Simulation summary

r2SCAN+rVV10//rev-vdW-DF2 predicts that the reaction Co(iPr-dad)2* → Co(CH3CH(CH3)NCHCNCH(CH3)CH3)(iPr-dad)* + H* on Co/Si-terminated CoSi(100) (iPr-dad: 1,4-diisopropyl-1,4-diazabutadiene) (remark: the same calculation in rev-vdW-DF2 missed its lab check; the energy of spin polarization is rev-vdW-DF2's; an adsorbed state has a lower form, perhaps behind a barrier; the slab's lower magnetic state isn't used) has an intrinsic activation energy of the surface step, from the adsorbed reactant of 0.99 eV.

LAK on r2SCAN geometries predicts that an H atom (neighbours Zn at 1.65 Å (which has 3 O), Zn at 1.66 Å (4 O), Ga at 2.18 Å (3 O); nearest O at 2.54 and 2.58 Å) at an O vacancy holding one H (charge -1; as H on metal; the missing O was bonded to 2 Ga and 1 Zn; nearest metals Ga at 1.6 Å, Ga at 1.7 Å, Zn at 2.1 Å, Zn at 2.6 Å and Zn at 3.5 Å) in amorphous Ga-Zn mixed oxide with a molar Ga-to-Zn ratio of 1:2 (remark: such values missed their lab check, which had only other elements; a learned potential made the glass; metals trap two of the electrons, and in HSE06 such forms are almost never as stable as charge +1) has a ²H NMR quadrupolar coupling parameter C_Q of -0.053 MHz and an EFG tensor asymmetry of 0.75.

LAK on r2SCAN geometries predicts that a Zn atom (bonded to 5 O; to 4 O without the defect; 2.65 Å from the defect) at interstitial H (charge -1; as a hydroxyl; nearest metals Zn at 2.1 Å, Ga at 2.4 Å, In at 2.5 Å, Zn at 2.6 Å and Zn at 2.7 Å) in amorphous InGaZnO4 (a-InGaZnO4) (remark: such values missed their lab check; a learned potential made the glass; metals trap two of the electrons, and in HSE06 such forms are almost never as stable as charge +1; includes a lasting rearrangement of the glass) has a ⁶⁷Zn quadrupole coupling constant (C_Q) of -15.6 MHz.

rev-vdW-DF2 predicts that the C2H4* → CH2CH* + H* step on the Si-terminated RhSi(011) slab (MnP prototype, axes b < a < c) (remark: this method missed its lab check) has an intrinsic activation energy of the surface step, from the adsorbed reactant of 0.89 eV and an apparent activation energy relative to the gas-phase reactant of -0.15 eV.

PBE0-D3(BJ)/SMD//B3LYP-D4 gives the solution-phase reaction H2O2 + SiH(OH)(GeH3)(SiH3) → H2O + Si(OH)2(GeH3)(SiH3) (solvent: water) (undissociated molecules at 1 mol/L in pure water, no explicit solvent) (remark: checked against only a few measurements) a free energy of reaction ΔGr (T = 25 °C) of -424.9 kJ mol⁻¹.

PBE0-D3(BJ)//ωB97X-D3(BJ) predicts that gaseous Hf(NH2) (name: amidohafnium) (remark: not checked against measurements) has a vertical ionization energy of 6.36 eV and an AIE of 6.25 eV.

transition-state theory on RPBE//r2SCAN+rVV10 predicts that the reaction O-SiH3* + H2O → O-SiH2(OH)* + H2 (co-reactant's ligand exchange; following O-H* + SiH3(NiPr2) → O-SiH3* + HNiPr2; the grafted Si is bonded to one O of the surface) on OH-terminated α-cristobalite SiO2(101), 4.9 single SiOH/nm² (1.63 nm² cell) (remark: r2SCAN+rVV10 missed its lab check on barriers) has a log k (base 10, s⁻¹) referenced to the adsorbed state, T = 300 °C of -1.5 and a log k (base 10, s⁻¹) referenced to the adsorbed state, T = 400 °C of 0.2.

rev-vdW-DF2 gives an adlayer of acac on Ni-terminated δ-Ni2Si(100) (axes b < a < c) (1.57 nm² cell, acac: acetylacetonate) (remark: not checked against measurements; lies above a mixture of thinner and denser layers in rev-vdW-DF2) an average formation energy per adsorbate at a coverage of 2.5 nm⁻², relative to gas-phase CH4, H2O and H2 of 4.27 eV.

ωB97M-V//ωB97X-D3(BJ) gives I⁻ formation from gas-phase TeI by electron attachment with loss of atomic Te (remark: not checked against measurements) a thermochemical threshold at 0 K of -1.23 eV.

HSE06 predicts that near-interface oxygen vacancy in a-HfO2/a-Al2O3 (3.1 Å into the amorphous Al2O3 from interface 2, at a site bonded to 3 Al) (remark: one site in one model) has a M_tot (spin) for charge state 0 of 0.00 Bohr magnetons and a smallest Al-Al interatomic distance across the vacant site (charge state 0) of 2.58 Å.

LDA gives wurtzite-type AlN with calcium substituted on 8.33% and titanium on 8.33% of the cation sites ((0001) film at -1% biaxial strain, one quasi-random Al40Ca4Ti4N48 cell, single domain) (remark: the same calculation in r2SCAN+rVV10 missed its lab check) a d33,f (clamped film, out-of-plane) of 5.25 pm/V.

DD-PBE0 on HSE06 geometries gives B on Si's site next to a vacancy of Si in zinc-blende SiGe in F-43m (an ordered alloy, charge 0, spin 1/2, about Cs symmetry) a net spin magnetization summed over all B sites of 0.01 electrons, a net spin magnetization summed over all Ge sites of 0.67 electrons and a net spin magnetization summed over all Si sites of 0.32 electrons.

binary-encounter-Bethe (BEB) theory on Hartree-Fock orbitals with an ωB97M-V threshold predicts that gaseous ReI4 (name: rhenium tetraiodide) (remark: not checked against measurements; its ionization threshold is unsure; Hartree-Fock's electronic state may differ from DFT's) has a Maxwellian-averaged ionization rate coefficient at an electron temperature of 2 eV of 1.2e-15 m³/s, a Maxwellian-averaged ionization rate coefficient at an electron temperature of 3 eV of 8.5e-15 m³/s, a Maxwellian-averaged ionization rate coefficient at an electron temperature of 5 eV of 4.8e-14 m³/s and a Maxwellian-averaged ionization rate coefficient at an electron temperature of 10 eV of 2.1e-13 m³/s.

r2SCAN+rVV10 predicts that Gd-doped wurtzite AlN with Gd on 25% of cation sites (stress-free, one quasi-random Al36Gd12N48 cell) has an effective coordination number around Al of 3.9, a d_mean(Al), bond length of 1.915 Å, an effective coordination number around Gd of 4.1, a d_mean(Gd), bond length of 2.255 Å, an effective coordination number around N of 3.4 and a d_mean(N), bond length of 1.943 Å.

HSE06 on r2SCAN+rVV10 geometries gives antipolar o-Hf0.5Zr0.5O2 (Pbca) with 6.25% Al cation substitution compensated by 1.56% vacancies on the O sublattice (stress-free, one quasi-random Hf15Zr15Al2O63 cell) (remark: not checked against measurements) an energy relative to the polar orthorhombic Pca2_1 phase of 8.0 meV per formula unit.

rev-vdW-DF2//r2SCAN+rVV10 predicts that the reaction [C4H9S]* + MoCl5 → Cl* + [C4H9S]MoCl4 at a full inhibitor layer of butanethiol (bound by BuSH → C4H9S* + ½ H2; 6.1 per nm²), less one molecule per cell, on clean copper (111) surface (1.48 nm² cell) (remark: not checked against measurements) has a ΔE_rxn (separated reactants → separated products) of -0.24 eV.

HSE06 gives interstitial O in amorphous In-Ga-Zn oxide (In:Ga:Zn = 10:1:1) (at a site where it rests at charge 0 as a peroxide ion, with O bonded to In at 2.24 Å, Ga at 2.26 Å, In at 2.27 Å, and O bonded to In at 2.14 Å, In at 2.29 Å) (remark: a learned potential made the glass; not checked against measurements, and a related check on crystals missed; the RPA puts such levels lower in energy; one site in one model) a (0/-2) transition level below the conduction band of 0.48 eV.

r2SCAN gives Mg at the coincidence interface of Cu(111) with Ti(0001) (one solute atom per 0.66 nm², matched at 4:3 surface cells, rotated by 30°, Ti strained by -0.6% and -0.6%) (remark: not checked against measurements; an idealized interface, with no sites tried inside the Ti; the conductor would break within itself first) an E_seg^FS (solute on the Ti fracture surface vs. substitutional in bulk Cu, negative if bound) of -0.34 eV.

r2SCAN + a Boltzmann size-effect model gives CaCo2Si2 in I4/mmm ((111) top surface, current in that plane and perpendicular to [1-10], single crystal with fully diffuse surfaces) (remark: not checked against measurements; its bulk resistivity comes from a calculation that missed its lab check) a 295 K resistivity of a square nanowire, 5 nm × 5 nm cross-section of 31.7 μΩ cm, a 295 K resistivity of a square nanowire, 10 nm × 10 nm cross-section of 20.0 μΩ cm and a 295 K resistivity of a square nanowire, 20 nm × 20 nm cross-section of 14.1 μΩ cm.

HSE06 on r2SCAN geometries predicts that an In atom (bonded to 6 O; 3.64 Å from the defect) at an O vacancy holding one H (charge -1; as H on metal; the missing O was bonded to 2 In and 2 Zn; nearest metals In at 1.7 Å, Zn at 1.9 Å, Zn at 2.0 Å, Zn at 2.6 Å and Zn at 3.3 Å) in amorphous phase of In-Ga-Zn-O with 1:1:2 cation stoichiometry (remark: such values missed their lab check, which had only other elements; a learned potential made the glass; it may ionize in a larger cell; metals trap two of the electrons, and in HSE06 such forms are almost never as stable as charge +1; includes a lasting rearrangement of the glass) has a QCC C_Q for In-115 of 147 MHz.

B2GP-PLYP-D3(BJ)//ωB97X-D3(BJ) gives the gas-phase dissociative ionization e⁻ + HfCl2(OtBu) → HfCl(OtBu)⁺ + Cl + 2 e⁻ (remark: not checked against measurements) a thermochemical threshold at 0 K of 11.71 eV.

ωB97X-D3(BJ) predicts that gaseous ScCl3(NH3)⁻ (doublet, anion of: amminetrichloroscandium) has a largest ∠Cl–Sc–N of 146 degrees.

PBEsol on HSE06 geometries predicts that a Si dopant on an Al site in sapphire (Al2O3) (charge 0, spin 1/2, about C3 symmetry, nucleus: Al with 6 O at 1.80 to 1.98 Å, 3.7 Å from the atom with the most spin, mean of 3 alike) (remark: this charge is never the stable one) has a ²⁷Al nuclear quadrupole coupling constant (NQCC) of -4.33 MHz and an integrated spin magnetization in the atom's Voronoi volume of 0.004 electrons.

r2SCAN gives an In atom (bonded to 6 O; 3.88 Å from the defect) at interstitial H (charge +1; as a hydroxyl; nearest metals In at 2.5 Å, In at 2.6 Å, In at 2.9 Å, In at 3.1 Å and In at 3.3 Å) in amorphous In2O3 (a-In2O3) (remark: such values missed their lab check, which had only other elements; a learned potential made the glass; the structure isn't a minimum in HSE06) a QCC C_Q for In-115 of -111 MHz and an EFG tensor asymmetry of 0.38.